{"compound": "Ba4SSe3", "space_group": "Pmmm", "method": "HSE06 hybrid DFT", "calculated VBM–CBM gap [eV]": 2.9}
{"compound": "HfAuCuIn", "space_group": "F-43m", "method": "DFT (PBEsol)", "average DOS within approximately ±0.2 eV of the Fermi level [states/eV per atom]": 0.331, "Fermi velocity averaged over the Fermi surface [10⁵ m/s]": 7.147, "G_VRH [GPa]": 36.40, "modulus of elasticity (Hill average) [GPa]": 100.7, "elastic constant C11 [GPa]": 163.1, "elastic constant C12 [GPa]": 134.2}
{"compound": "Ba2CaSb2", "space_group": "P-3m1", "system": "cell parameters taken from Ba2SrSb2", "method": "HSE06 hybrid DFT", "calculated min. direct gap [eV]": 0.861}
{"compound": "CaInGeH", "space_group": "P3m1", "method": "SevenNet-0 (machine-learned potential)", "lowest zone-center optical phonon frequency (negative if imaginary) [cm⁻¹]": 107.3}
{"compound": "Ag2Cu2Al5In3", "space_group": "Fmm2", "method": "DFT (PBEsol)", "average DOS within approximately ±0.4 eV of the Fermi level [states/eV per atom]": 0.311, "frequency of the highest optical mode at Γ in the computed cell [cm⁻¹]": 276.6, "enthalpy of mixing ΔH_mix from the P4/mmm end members AgCuIn4 and AgCuAl4 [meV atom⁻¹]": 48.67}
{"compound": "MgHfPd2", "space_group": "Fm-3m", "system": "(111)-plane biaxial strain: +1%", "method": "PET-OMat-S (machine-learned potential)", "lowest zone-center optical phonon frequency (negative if imaginary) [cm⁻¹]": 80.55}
{"compound": "Hf2C", "space_group": "P-31m", "system": "cell parameters taken from Nb2C", "method": "r2SCAN meta-GGA", "average nearest-neighbor distance ⟨dNN⟩ [Å]": 2.191, "mean Hf-site bond distance (CN = 3) [Å]": 2.192}
{"compound": "LiInSSe", "space_group": "I212121", "method": "DFT (PBEsol)", "remark": "without LO-TO splitting", "top zone-centre optical mode [cm⁻¹]": 365}
{"compound": "K2O", "space_group": "P42/mnm", "method": "r2SCAN meta-GGA", "me* [mₑ]": 0.42}
{"compound": "Cu5Sn", "space_group": "C2/m", "method": "HSE06 hybrid DFT", "heat of formation [eV atom⁻¹]": 0.0}
{"compound": "LiScSnPbO6", "space_group": "R3", "method": "r²SCAN+rVV10", "remark": "doubtful", "hole effective mass mh* harmonically averaged over directions [mₑ]": 2.308}
{"compound": "Lu2Sc2S4BrCl3", "space_group": "Fmm2", "method": "HSE06+D3", "mean atomic volume [Å³/atom]": 26}